Calculations on Cu2HgSiTe3Se [Cm, #8] with GW (G0W0 from HSE06) yield a calculated bandgap of 0.94 eV.